Computed values

Calculations on GeNBr (#8) with r2SCAN+rVV10 yield a heat of formation of -0.37 eV atom⁻¹.
With r²SCAN, we obtain for the Y-Pt-Cd compound YPtCd2 (#63) a heat of formation of -0.71 eV atom⁻¹.
With PBE, we obtain for Ba3B2N4 (#12) a heat of formation of -0.97 eV atom⁻¹.
Calculations on Li3FePtO5 (lithium iron platinum oxide) (#12) with r2SCAN+U yield a heat of formation of -1.67 eV atom⁻¹.
Calculations on Sr2LuTaO6 (strontium lutetium tantalum oxide) (#225) with r²SCAN yield a heat of formation of -3.43 eV atom⁻¹.
With r²SCAN, we obtain for Cs5Cu4O9 (cesium copper oxide) (#44) a heat of formation of -1.07 eV atom⁻¹.
With r²SCAN, we obtain for PbMo6Se8 (lead molybdenum selenide) (#148) a heat of formation of -0.61 eV atom⁻¹.
Calculations on SrV2P2 (strontium vanadium phosphide) (#139) with PBE yield a heat of formation of -0.87 eV atom⁻¹.
Calculations on the La-Zn-In compound LaZnIn (#186) with r²SCAN yield a heat of formation of -0.60 eV atom⁻¹.
Calculations on the Lu-Pt-Al compound Lu3Pt4Al7 (#71) with r²SCAN yield a heat of formation of -1.04 eV atom⁻¹.
With r2SCAN+rVV10, we obtain for B3O4F (Pc) a heat of formation of -2.61 eV atom⁻¹.
With r²SCAN, we obtain for LuAgSb2 (lutetium silver antimonide) (#129) a heat of formation of -0.57 eV atom⁻¹.
Calculations on SrIr2Sb2 (strontium iridium antimonide) (#139) with r²SCAN yield a heat of formation of -0.50 eV atom⁻¹.
Calculations on the Fe-Co-Rh compound Fe3CoRh4 (#229) with r²SCAN yield a heat of formation of -0.18 eV atom⁻¹.
Calculations on RbCON4H (#2) with r²SCAN yield a heat of formation of -0.41 eV atom⁻¹.
With PBE, we obtain for YF (yttrium fluoride) (#164) a heat of formation of -2.43 eV atom⁻¹.
With r2SCAN+U, we obtain for La5Fe2O12 (lanthanum iron oxide) (#5) a heat of formation of -2.95 eV atom⁻¹.
Calculations on Pb2AuReO6 (lead gold rhenium oxide) (#2) with r²SCAN yield a heat of formation of -1.34 eV atom⁻¹.
Calculations on LiAsO3 (Pnna) with r2SCANh yield a heat of formation of -1.68 eV atom⁻¹.
Calculations on LiOH·3H2O (#173) with r2SCAN+D4 yield a heat of formation of -1.19 eV atom⁻¹.
With r²SCAN, we obtain for the Li-Pr-Pb compound Li2PrPb6 (#216) a heat of formation of -0.23 eV atom⁻¹.
Calculations on UWC2 (uranium tungsten carbide) (#62) with r²SCAN yield a heat of formation of -0.38 eV atom⁻¹.
With r2SCAN+rVV10, we obtain for Ga2SeS2 (#160) a heat of formation of -0.71 eV atom⁻¹.
Calculations on Cr2GaC MAX phase (#194) (treated as non-magnetic) with r²SCAN yield a heat of formation of -0.02 eV atom⁻¹.
Calculations on Mn4Fe7Ge4 (manganese iron germanide) (#215) with PBE yield a heat of formation of -0.07 eV atom⁻¹.
With r2SCAN+rVV10, we obtain for MnRe2O8 (manganese rhenium oxide) (#12) a heat of formation of -1.84 eV atom⁻¹.
Calculations on the La-Cu-Au-Ga compound La2CuAuGa4 (#38) with r²SCAN yield a heat of formation of -0.69 eV atom⁻¹.
With PBEsol, we obtain for Ba2TaIrSe6 (Pnnm) a heat of formation of -1.17 eV atom⁻¹.
With r²SCAN, we obtain for RbErBeO3 (P63/mmc) a heat of formation of -2.91 eV atom⁻¹.
With r2SCAN+U, we obtain for LiFeF6 (P42nm) a heat of formation of -2.18 eV atom⁻¹.
Calculations on Ca2MgN2 (calcium magnesium nitride) (#139) with r²SCAN yield a heat of formation of -0.80 eV atom⁻¹.
With HSE06, we obtain for K2As (potassium arsenide) (#136) a heat of formation of -0.29 eV atom⁻¹.